Task: estimate the r2SCAN+rVV10 result for the reaction O-H* + Ga(NMe2)3 → O-Ga(NMe2)2* + HNMe2 (first ligand exchange) on hydroxylated wurtzite ZnO(0001), with 5.6 bridging OH per nm² (1.08 nm² cell) (remark: the polar slab has an unscreened field).
Answer: d_Ga-O (new bond, final state) 1.78 Å

Task: estimate the r2SCAN+rVV10 result for the reaction O-H* + GaEt3 → O-GaEt2* + C2H6 (first ligand exchange) on hydroxylated rutile SnO₂(110) at terminal and bridging OH coverages of 4.7 and 4.7 per nm² (A = 1.29 nm² per surface cell) (remark: other bonds change too; sensitive to the slab's thickness).
Answer: d_Ga-O (new bond, final state) 1.95 Å

Q: What does r2SCAN+rVV10 give for the reaction O-H* + GaMe3 → O-GaMe2* + CH4 (GaMe3 = trimethylgallium) on amorphous Al₂O₃ surface with an OH density of 7.2 nm⁻² (A = 1.11 nm² per cell) (remark: one patch of a glass that a learned potential made; the slab has a lower form)?
A: The r(Ga–O) for the bond formed, product structure is 1.98 Å.

Q: What does r2SCAN+rVV10 give for the reaction O-H* + O-GaMe2* → (O)2GaMe* + CH4 (later ligand exchange; following O-H* + GaMe3 → O-GaMe2* + CH4; the grafted Ga is bonded to two O of the surface) on amorphous InGaZnO₄ surface with an OH density of 6.9 nm⁻² (A = 1.16 nm² per surface cell) (remark: one patch of a glass that a learned potential made; other bonds change too)?
A: The d_Ga-O (new bond, final state) is 1.82 Å.